Simulation summary

[r²SCAN] Ni5CuGa2 in Pbam, No. 55: resistivity times mean free path along worst axis = 16.7 ×10⁻¹⁶ Ω m², spin polarisation of current = 32 %
[r2SCAN+rVV10] CaMgSb2 in Pnma, No. 62: absorption of a small sphere in water (400 to 700 nm) = 11 μm²/μm³, absorption of a small sphere in water (700 to 1350 nm) = 4.3 μm²/μm³